Calculated properties

crystal  symmetry  case  theory  remark  result
ScAuZnIn(110)  F-43m  t_film = 9.4 Å  optB88-vdW  -  density of states within about 0.2 eV of the Fermi energy 0.521 states/eV per atom
Zn2In3MnS8  R-3m  -  DFT-r2SCAN  -  formation energy from the elements -0.83 eV per atom
LaGaTeS  Pm  -  PET-MAD-S 1.6+D3(BJ) (machine-learned potential)  -  Debye temperature derived from elastic moduli 224.8 K
NiC2N2S2  C2/m  neutral C_{i} defect, 42-atom cell, chemical potentials of the pure elements  DFT-HSE06  doubtful: it includes the strain energy of another functional's geometry  formation energy 3.35 eV